Q: What does transition-state theory on ωB97M-V//r2SCAN+rVV10 give for the reaction O-H* + Hf(OtBu)4 → O-Hf(OtBu)3* + tBuOH (Hf(OtBu)4 = tetrakis(tert-butoxo)hafnium) at a full inhibitor layer of (dimethylamino)trimethylsilane (bound by SiMe3(NMe2) + H* → SiC3H9* + C2H7N; 2.5 per nm²) on a-HfO2 (6.7 OH/nm²) (1.19 nm² cell, gas at 10 Pa) (remark: not checked against measurements; a surface atom is drawn up, over an unknown barrier; an unconfirmed saddle; crowded by its periodic images; one patch of a glass that a learned potential made; the top may be a constrained point on the way into the layer; with estimated vibrations)?
A: The log10 of the net rate per site in s⁻¹, ignoring competing reactions (150 °C) is -10.4, the log10 of the net rate per site in s⁻¹, ignoring competing reactions (250 °C) is -9.7 and the log10 of the net rate per site in s⁻¹, ignoring competing reactions (350 °C) is -9.2.